Calculated properties

Cd2ZnS2Se [I-4m2] by PBEsol => lattice constant a 4.047 Å, lattice constant c 17.45 Å, density 5.034 g/cm³, mean distance to the nearest neighbour 2.455 Å
Ga2SeS, sheet by r²SCAN+rVV10 (remark: doubtful) => electron affinity 3.7 eV
ScVMnCo [P4mm] by PET-OMat-S (machine-learned potential) => volume 14 Å³/atom
GeBi3SbSe7 [P3m1] by rVV10 (remark: without LO-TO splitting) => highest zone-center phonon frequency 184 cm-1
YScO3 [Pm-3m] by PBE => energy relative to the P2/m structure 395.9 meV/atom
CsZnMnF6 [Imma] by PBE+U => net magnetic moment 0.0 μB/atom
V2Fe2Nb2Sn5 [Ibam] by PBE => volume 18 Å³/atom
TaMnNiAl [F-43m] by PBE => density of states within about 0.2 eV of the Fermi level 0.747 states/eV per atom, mean Fermi velocity 2.980 10⁵ m/s
SiC [P-6m2] by PBEsol => density 3.728 g/cm³, mean distance to the nearest neighbour 2.080 Å, lattice constant a 2.835 Å, lattice constant c 2.566 Å, shortest distance from Si to another atom 2.080 Å; vs lab value: SiC (phase not stated): density 3.22 g/cm³ (true density)
PbSnTe2 [P4/mmm] by PBE => elastic constant C44 15.44 GPa, Poisson's ratio (Hill average) 0.231, longitudinal speed of sound in a polycrystal 3.243 km/s, transverse speed of sound in a polycrystal 1.919 km/s, elastic Debye temperature 195.4 K; vs lab value: Pb0.50Sn0.50Te (alloy, NaCl type, Fm-3m): Debye temperature 181.7 K (6.8e+19 carriers per cm³, from elastic constants)
Al4Se3S [P3m1] by PET-MAD-S 1.6+D3(BJ) (machine-learned potential) => volume 24 Å³/atom
Ga3Se2S, atomically thin sheet by r2SCAN (remark: doubtful) => mean electron effective mass 0.21 m_e
ordered W0.75Mo0.25S1.75Se0.25 [P3m1] by PBE+D3(BJ) => lattice constant a 3.168 Å, lattice constant c 24.41 Å, density 7.443 g/cm³, mean distance to the nearest neighbour 2.417 Å
ordered LiTa0.5Nb0.5O3 [R3] by SevenNet-l3i5 (machine-learned potential) => volume 11 Å³/atom
WB4 [Immm], +0.75% biaxial strain in the (001) plane by LDA (VWN) => calculated band gap 0.0 eV
Sr2ScNbO6 [Amm2], biaxially strained by +3% in the (010) plane by PBEsol => lattice constant a 8.306 Å, lattice constant b 5.616 Å, lattice constant c 5.920 Å, density 4.920 g/cm³, mean distance to the nearest neighbour 2.095 Å, shortest distance from O to its first shell of neighbours 1.894 Å
SSeI4 [Cmmm], at 2 GPa by rev-vdW-DF2 => volume 35 Å³/atom
La [Im-3m] by r2SCAN => lattice constant a 4.256 Å, density 5.984 g/cm³, mean distance to the nearest neighbour 3.686 Å, shortest distance from La to another atom 3.686 Å; vs lab value: a = 4.26 Å (high-temperature phase above 887 °C), density 5.97 g/cm³ (γ, higher allotrope, not at 20 C)
cubic BaZrO3 [Pm-3m], at 5 GPa by BLYP => lowest optical phonon at the zone centre (negative if imaginary) 100.6 cm⁻¹
GeSe2 [Ibam], on the lattice of SiSe2 by HSE06@PBE => calculated band gap 1.2 eV; vs lab value: unstrained GeSe2 (amorphous): optical gap 2.2 eV (optical absorption)
PdPBr [P212121], -1.5% biaxial strain in the (100) plane by TPSS => calculated smallest direct gap 0.389 eV
InBPSb [R3m], at 6 GPa by PBE+D3(BJ) (remark: without LO-TO splitting) => highest zone-center phonon frequency 729 cm-1
ordered Ba0.5Ca0.5TiO3 [Amm2] by LDA => calculated smallest direct gap 2.287 eV
ordered InSe0.5S0.5 [Pmn2_1] by PBE => volume 27 Å³/atom
Ba3HfTi2O9 [Pmm2] by r2SCAN => longest distance from O to its first shell of neighbours 2.108 Å
ordered Hf0.375Zr0.625N [P-6m2], +1.5% [0001] uniaxial strain by LDA => calculated band gap 0.0 eV
Co3Mn2S2 [R-3m], biaxially strained by -1.5% in the (0001) plane by PET-OMat-S (machine-learned potential) => volume 14 Å³/atom
ordered YSc0.5Al0.5N2 [R-3m] by PBEsol => formation energy -1.7 eV/atom
ordered Ta0.5Nb0.5As0.5P0.5 [Imm2], (001) in-plane biaxial strain of +2.4%, no out-of-plane cell relaxation by PBEsol => density of states within about 0.2 eV of the Fermi level 0.195 states/eV per atom
Zn2SO [Cm] by MACE-MPA-0 (machine-learned potential) => volume 16 Å³/atom
WGeSiO6 [P2] by r2SCAN => calculated smallest direct gap 1.467 eV
ordered Cd0.5Zn0.5Mn2O4 [F222] by LDA+U => largest spin moment on one atom 3.793 μB